| compound | symmetry | case | method | remark | defect formation enthalpy ΔH_f [eV] |
|---|---|---|---|---|---|
| Ba5Sr4 intermetallic | I4/mmm | neutral hydrogen interstitial, barium-rich, 27 atoms/cell | OFR2 | doubtful: it includes the strain energy of another functional's geometry | -0.8 |
| ordered Sn0.25Ge0.75Te | R3m | neutral tellurium-on-germanium antisite, 32-atom cell, μ_i = μ_i(pure element) | SevenNet-l3i5 (machine-learned potential) | - | 0.5 |
| TaSiTe | P4/nmm | neutral silicon-on-tantalum antisite, 24-atom cell, μ_i = μ_i(pure element) | r²SCAN | doubtful: it includes the strain energy of another functional's geometry | 3.2 |
| Zr4CuP | P4/mcc | neutral Zr-on-Cu antisite, 24-atom cell, from the pure elements | GGA-PBEsol | - | 1.1 |
| Al4PAs3 | Pm | neutral As interstitial, 32-atom cell, from the pure elements | GGA-PBEsol | doubtful | 2.6 |
| ZrPdAg intermetallic | P6_3/mmc | neutral silver-on-palladium antisite, 36-atom cell, μ_i = μ_i(pure element) | GGA-PBEsol | doubtful: the cell's symmetry or starting geometry may have kept it from a lower structure | 1.3 |
| CaMgSn6 intermetallic | P4/mmm | neutral tin vacancy (next to 2 Ca, 2 Mg and 8 Sn), 32-atom cell, μ_i = μ_i(pure element) | r2SCAN+SOC | doubtful: it includes the strain energy of another functional's geometry | 0.2 |
| W5MoAl2 | P-4m2 | neutral Al vacancy, 32-atom cell, from the pure elements | PET-OMat-S (machine-learned potential) | - | 3.7 |